DFT results

Ni2AuAgSn4 in C2/m, (010) surface, 6.1 Å film by HSE => work function 4.23 eV
Co2La6N in C2/m, no. 12, (010) surface plane, 3.8 Å thick layer by HSE => work function 2.25 eV
Cu3YSr2O6, (101)-cut slab, about 11 Å thick, orientation given in the ordered crystal's axes, with zinc in place of the outermost copper by HSE12 (remark: doubtful: this k-mesh is coarse for a metal) => work function 3.21 eV
Ni2Mn in I41/amd, no. 141, (001) surface plane, 21.5 Å thick layer by LDA => work function 4.89 eV